DFT results

Compound	Symmetry	Method	Result
NH2Cl	Cmc21	r2SCAN+D4	crystal density 1.77 g/cm3; ΔE vs. competing phases 444 meV per atom
TiCu4Te2	R-3m	rev-vdW-DF2	crystal density 7.16 g/cm3; ΔE vs. competing phases 262 meV per atom; Fermi-level density of states 0.45 per eV per atom